DFT results

[GGA-PBE] Rb2Li3AlS4 [#21]: net magnetic moment = 0.0 μB per atom